Calculated properties

crystal	symmetry	case	theory	remark	result
AgAl	P21/m	-	hybrid DFT (HSE06)	-	density of states within about 0.4 eV of the Fermi level 0.211 states/eV per atom
CeAuSi	P63mc	-	DFT (r2SCAN)	doubtful: it includes the strain energy of another functional's geometry	formation energy -0.79 eV/atom
PdV<sub>5</sub>	P4/mmm, tetragonal	-	AM05	-	formation energy -0.09 eV/atom
Hf2Ti2Te3Se3	Pm	1 + 1 superlattice	DFT-PBEsol	-	mean distance from Te to its 3 nearest neighbours 2.782 Å; mean distance from Se to its 3 nearest neighbours 2.617 Å
AlPd	Pnma, orthorhombic	-	SOGGA11	-	density of states within about 0.4 eV of the Fermi level 0.266 states/eV per atom
CaAsH	R3m, rhombohedral	-	DFT (r2SCAN)	-	bulk modulus 42 GPa
Hf<sub>4</sub>Sc<sub>2</sub>AsP	C2/m, monoclinic	SL with (m, n) = (2, 2)	DFT (r2SCAN)	-	density 9.440 g/cm³; mean distance to the nearest neighbour 2.714 Å; lattice constant a 10.66 Å; lattice constant b 3.537 Å; lattice constant c 16.97 Å; β of the conventional cell 90.14 °
Cu2InGaO4	R-3m	2 + 2 superlattice	SevenNet-0 (machine-learned potential)	-	formation energy -1.22 eV/atom
PdIr<sub>2</sub>CoSi<sub>2</sub>Ge<sub>2</sub>	P1, triclinic	SL with (m, n) = (2, 2)	DFT-PBEsol	-	density of states within about 0.4 eV of the Fermi level 0.306 states/eV per atom
Pd2AlSn	Pmc21	1 + 1 superlattice	hybrid DFT (HSE06)	-	volume 17.4 Å³/atom
Rh<sub>5</sub>Mn	Cmmm, orthorhombic	-	DFT-PBEsol	-	formation energy -0.07 eV/atom
SrBaSb<sub>4</sub>	Pm, monoclinic	SL with (m, n) = (1, 1)	PET-OMat-S (machine-learned potential)	-	bulk modulus 29 GPa